First-principles data

Cs2 O8 Sr1 Te2 [R-3m, no. 166] was studied in MS0, where its E_f equals -1.70 eV per atom.